Computed values

Calculations on hole transport in orthorhombic sodium yttrium borohydride (NaY(BH4)4) (Cmcm) with r2SCAN+SOC yield a thermopower at 300 K for a doping level of 1e+18 cm⁻³ of 750 uV/K, a thermopower at 300 K for a doping level of 1e+19 cm⁻³ of 551 uV/K, a thermopower at 300 K for a doping level of 1e+20 cm⁻³ of 353 uV/K and a thermopower at 300 K for a doping level of 1e+21 cm⁻³ of 152 uV/K.

With r²SCAN, we obtain for tetragonal Pt4Si (P4/nmm) a temperature coefficient of resistance (TCR) at 300 K of 0.35 % per K, a specific electrical resistance at 77 K of 2.3 uOhm cm, a lowest 8 nm nanowire resistivity among the three axes at 300 K of 22 uOhm cm, a current-weighted carrier mean free path ℓ (300 K) of 11 nm, a Drude scattering time τ at 300 K of 14 fs and an electronic thermal conductivity LσT at 300 K (Wiedemann–Franz) of 63 W/m·K.

Calculations on RbNbF6 (R-3) with r²SCAN yield a root-mean-square displacement of Rb along one axis at 0 K of 0.057 angstrom, a root-mean-square displacement of Nb along one axis at 0 K of 0.045 angstrom and a root-mean-square displacement of F along one axis at 0 K of 0.079 angstrom.

Calculations on γ2-Mn5Al8 with r²SCAN yield a linear strain along a (%) per 1% increase in volume of 0.33 and a percent expansion of the c axis for 1% volume expansion of 0.35.